When ZrHfSi2 in Pmmn is calculated with DFT (LDA), the density of states within about 0.2 eV of the Fermi level is 0.417 states/eV per atom. We ran DFT-PBEsol on TiPdSi4 in Amm2 and found that its density of states within about 0.2 eV of the Fermi level is 0.601 states/eV per atom. We ran AM05 on Co4GeSi3 in R3 (under an applied pressure of 3 GPa) and found that its volume is 10.6 Å³/atom. We ran RPBE+D3 on Cd2SeTe in P-4m2 and found that its calculated smallest direct gap is 0.769 eV.